Simulation summary

| Formula | Symmetry | System | Method | Remark | Result | observed |
|---|---|---|---|---|---|---|
| TlBr | P63/mmc | Hg substituting for Tl, 1 in 18 | GW (G₀W₀@r2SCAN) | doubtful | computed max. energy gap near EF 1.461 eV | undoped TlBr (CsCl type, Pm-3m): band gap 2.68 eV |
| Rh2FeGe | I4/mmm | (100) face, 7.9 Å thick | hybrid DFT (HSE06) | - | magnetization M 1.1 μ_B/atom | - |
| InP | - | (100) film, about 14 Å thick | DFT (r2SCAN) | - | E_vac − E_CBM 4.0 eV | - |
| Pt2Fe | I41/amd | (001) face, 11.5 Å thick | DFT (r2SCAN) | - | computed energy band gap 0.0 eV | - |
| Ga5BAs6 | Pm | - | DFT (r2SCAN) | - | computed energy band gap 0.6 eV | - |
| HfCuInSe3 | Cmcm | Zn atom occupying an In lattice site (Zn_{In}), 1 out of 6 | DFT (r2SCAN) | doubtful | substitution energy E_sub 1.3 eV | - |
| MoHfO4 | I41/amd | - | DFT-PBEsol | - | bulk modulus 277 GPa | - |
| half-Heusler ZnLiAs | - | (110) face, 16.6 Å thick | DFT-PBEsol | - | specific surface energy 0.6 J m-2 | - |
| Sc2MoSi2 | P4/mbm | (100) surface, 6.7 Å film | hybrid DFT (HSE06) | - | DOS near EF (about ±0.2 eV) 0.662 states/eV per atom | - |
| Ga2PSb | Cm | (010) surface, 4.1 Å film | DFT-PBEsol | - | ionization energy 5.1 eV | - |
| AlCuAg2 | P4mm | Sn atom occupying an Al lattice site (Sn_{Al}), 1 out of 8 | DFT-PBEsol | - | substitution energy E_sub 0.9 eV | - |
| Cu3CoSc4 | P4/mmm | (110) face, 4.5 Å thick | SevenNet-l3i5 (machine-learned potential) | - | specific surface energy 0.9 J m-2 | - |
| AgAuTa | P4/nmm | (110) face, 4.0 Å thick | DFT-PBEsol | - | specific surface energy 1.8 J m-2 | - |
| IrNiCu2 | P4mm | (110) surface, 5.5 Å film | DFT-PBEsol | - | DOS near EF (about ±0.2 eV) 1.295 states/eV per atom | - |
| ZnRh | - | (110)-oriented slab, thickness ~10 Å, Ni replacing the outermost Rh atoms | hybrid DFT (HSE06) | - | computed energy band gap 0.0 eV | - |
| rhombohedral GaLaO3 | R-3c | P atom occupying an O lattice site (P_{O}), 4.17% P-doped | DFT-PBEsol | - | total spin magnetic moment of the cell 1 μB; largest local spin magnetic moment μ_spin 0.319 μB | - |